r2SCAN with HSE06 band edges gives S on O's site in BaTe2O6 (space group Cmcm) (site 4c at 0 0.73 0.25) (remark: further charges may be stable) a zero-phonon line (ZPL) for electron capture at q = +1 of 2.31 eV, a reorganization energy for electron capture by the q = +1 defect of 0.73 eV, an average phonon energy for electron capture in charge state +1 of 47 meV, a Huang–Rhys factor S (lower bound, electron capture, q = +1) of 15.5, a classical electron capture barrier for charge state +1 of 0.84 eV and a peak emission energy Eem for electron capture at charge +1 (if radiative) of 1.57 eV.
r2SCAN with HSE06 band edges predicts that a Ta-on-Bi antisite (TaBi) in bismuth tantalum oxide (BiTa₇O₁₉) (space group P-6c2) has a zero-phonon line (ZPL) for hole capture at q = +1 of 3.53 eV, a relaxation energy for hole capture in charge state +1 of 0.70 eV, a ⟨ħω⟩ (h⁺ capture, initial q = +1) of 79 meV, a lower-bound Huang-Rhys factor for capture of a hole by the defect with charge +1 of 8.8, a classical barrier height Eb for nonradiative h⁺ capture at q = +1 of 2.86 eV and an emission maximum assuming radiative hole capture by a center of charge +1 of 2.83 eV.